Simulation summary

| formula | symmetry | functional | total magnetic moment per atom [μB/atom] |
|---|---|---|---|
| Li5CuN2 | Pmmm | r2SCAN | 0.00 |
| TeO$_3$ | Pnma | r2SCAN | 0.00 |
| Sc2AlN | P63/mmc | r2SCAN | 0.00 |
| Pa$_2$SnH$_4$ | I4/mcm | r2SCAN | 0.37 |
| MgTa$_2$(BO$_3$)$_4$ | P-1 | r2SCAN | 0.00 |
| Na4Li2W3O12 | C2/c | r2SCAN | 0.00 |
| Bi$_2$Si$_2$O$_7$ | C2/m | BEEF-vdW | 0.00 |
| ordered CaMg$_{0.5}$Cd$_{0.5}$ | P4/mmm | r2SCAN | 0.00 |
| PbHfSe$_3$ | Pnma | r²SCAN+rVV10 | 0.00 |
| NaW$_2$O$_2$Br$_6$ | Immm | optB86b-vdW | 0.00 |
| Cs$_2$PO$_3$ | C2/m | r2SCAN | 0.00 |
| Ra$_2$AuPb | Fm-3m | PBEsol | 0.00 |
| Cs2H(SH) | P4mm | r²SCAN+rVV10 | 0.00 |
| HfI2Cl2 | P2/c | HSE06+D3 | 0.00 |
| MgF$_2$ | P-31m | r2SCAN | 0.00 |
| CaAl$_2$Te$_4$ | C2/c | r²SCAN+rVV10 | 0.00 |
| Ga(NO$_2$)(NO$_3$)$_4$ | C2 | r²SCAN+D4 | 0.00 |
| half-Heusler TiRuSb | F-43m | r2SCAN | 0.28 |
| Cu$_2$Al$_2$Si$_3$P$_7$ | Imm2 | r2SCAN | 0.00 |
| FrGeCl$_3$ | R3m | r²SCAN+rVV10 | 0.00 |
| La$_2$AgSBr$_5$ | Pm | r2SCAN | 0.00 |
| Ag$_2$HgGa$_2$Te$_5$ | Cm | HSE06+D3 | 0.00 |
| LuOsC | P4/mmm | r²SCAN+rVV10 | 0.00 |
| Cs$_2$PtF$_4$ | P4/mmm | r²SCAN+rVV10 | 0.00 |
| Sc$_2$Mg$_6$SnC | P3m1 | r2SCAN | 0.05 |
| KRu2P2 | I4/mmm | r²SCAN+rVV10 | 0.00 |
| Na$_2$LiAlCl$_6$ | P2$_1$/c | r2SCAN | 0.00 |
| NaSb$_2$O$_2$Cl$_3$ | C2/m | r²SCAN+rVV10 | 0.00 |
| CsIrS2 | P-3m1 | PBE | 0.00 |
| ZrPoO$_4$ | C2/c | r2SCAN | 0.00 |
| RbHg$_3$ | P6$_3$/mmc | r2SCAN | 0.00 |
| KNH$_2$ | P2$_1$/m | HSE06+D3 | 0.00 |